Compound, Symmetry, Case, Method, Remark, Result
diffusion of the interstitial H along the coincidence interface of Al3Sc(111) with two sheets of graphene, -, "matched at 3:16 surface cells, rotated by 30°, graphene strained by 1.8% and 1.8%", r²SCAN+rVV10, the same calculation in r2SCAN missed its lab check; an idealized interface, "migration barrier (along [10-1]) 0.95 eV; migration barrier (along [-12-1]) 0.95 eV; migration barrier in the easiest direction minus the bulk's 0.79 eV; migration barrier in the easiest direction minus the bulk's, plus the segregation energy -0.44 eV"
wurtzite BeO, #186, "S_i diffusion, path: the lowest for long-range travel along one line, charge +2", HSE06, not checked against measurements, migration barrier 0.69 eV
monoclinic ZrO2, -, "Sb_i diffusion, path: the lowest for long-range travel within one plane, charge -1", HSE06, not checked against measurements, migration barrier 1.77 eV
rutile SnO2, -, "S_i diffusion, path: the lowest for long-range travel along one line, charge +2", HSE06, not checked against measurements, migration barrier 1.42 eV
TaN, #189, "vacancy-mediated Mg diffusion, on Ta's site, paired with a vacancy of Ta", PBEsol on r²SCAN geometries, not checked against measurements; activation energies built on it missed their lab check, migration barrier (within the (001) plane) 4.04 eV; upper bound on the migration barrier (in all three dimensions) 4.26 eV; top of the highest hop in which the guest moves (above the lowest guest-vacancy pair) 1.61 eV
TiSi2, #63, "Ru_i diffusion, axes a < c < b", PBEsol on r²SCAN geometries, not checked against measurements, migration barrier (along [100]) 3.23 eV; upper bound on the migration barrier (within the (010) plane) 3.32 eV; upper bound on the migration barrier (in all three dimensions) 4.51 eV; solution energy at the highest saddle (against bulk Ru) 4.40 eV
NiSi2, Fm-3m, Cr migration by the interstitial mechanism, r2SCAN, not checked against measurements, migration barrier (in all three dimensions) 4.51 eV; solution energy at the highest saddle (against bulk Cr) 4.81 eV
diffusion of a vacant O site along the (101) twin boundary in HfO2 of monoclinic structure, -, charge 0, HSE06, the same calculation in r2SCAN missed its lab check; not relaxed in its magnetic state; a lower path may exist, "migration barrier (along [010]) 3.03 eV; migration barrier in the easiest direction minus the bulk's 0.94 eV; migration barrier in the easiest direction minus the bulk's, plus the segregation energy 0.11 eV"
Nb2N, #162, "vacancy-mediated Mn diffusion, on Nb's site, paired with a vacancy of Nb", r2SCAN, not checked against measurements; activation energies built on it missed their lab check, migration barrier (within the (001) plane) 2.99 eV; upper bound on the migration barrier (in all three dimensions) 3.46 eV; top of the highest hop in which the guest moves (above the lowest guest-vacancy pair) 2.02 eV
Ta2AlC, P63/mmc, "Mo migration by the vacancy mechanism, on Al's site, paired with a vacancy of Al", RPBE on r²SCAN geometries, not checked against measurements; activation energies built on it missed their lab check, migration barrier (within the (001) plane) 1.26 eV; top of the highest hop in which the guest moves (above the lowest guest-vacancy pair) 1.26 eV
Ni2Al3, #164, "vacancy-mediated Au diffusion, on Al's site, paired with a vacancy of Al", optB86b-vdW on r²SCAN geometries, not checked against measurements; activation energies built on it missed their lab check, migration barrier (within the (001) plane) 1.07 eV; upper bound on the migration barrier (in all three dimensions) 1.73 eV; top of the highest hop in which the guest moves (above the lowest guest-vacancy pair) 1.07 eV
diffusion of the N self-interstitial along the Σ5 (001) twist grain boundary in rock-salt TiN, -, -, PBEsol, not checked against measurements, "migration barrier (along [310]) 1.95 eV; migration barrier (along [-130]) 1.95 eV; migration barrier in the easiest direction minus the bulk's 1.18 eV; migration barrier in the easiest direction minus the bulk's, plus the segregation energy -4.36 eV"
NbC, Fm-3m, "Ag migration by the vacancy mechanism, on C's site, paired with a vacancy of C", r2SCAN, not checked against measurements; activation energies built on it missed their lab check, migration barrier (in all three dimensions) 3.13 eV; top of the highest hop in which the guest moves (above the lowest guest-vacancy pair) 2.85 eV
theta-Al2O3, -, "La_i diffusion, path: the lowest for long-range travel along one line, charge +3", r2SCAN, not checked against measurements, migration barrier 1.68 eV
diffusion of the interstitial B along the (103)[010] symmetric tilt grain boundary in C11b WSi2, -, -, RPBE, not checked against measurements, "migration barrier (along [010]) 2.72 eV; migration barrier (along [-301]) 3.00 eV; migration barrier in the easiest direction minus the bulk's 1.33 eV; migration barrier in the easiest direction minus the bulk's, plus the segregation energy -0.29 eV"
IrSi, #62, "Os_i diffusion, axes b < a < c", PBEsol on r²SCAN geometries, not checked against measurements, migration barrier (along [010]) 1.92 eV; migration barrier (within the (001) plane) 2.58 eV; migration barrier (in all three dimensions) 2.58 eV; solution energy at the highest saddle (against bulk Os) 4.95 eV